Simulation summary

rev-vdW-DF2 predicts that CH3CHOH adsorbed on PF3-precovered Mo(110) with 3.6 PF3 per nm² (1.12 nm² surface supercell) has an internal O-H bond length of the adsorbate of 0.98 Å.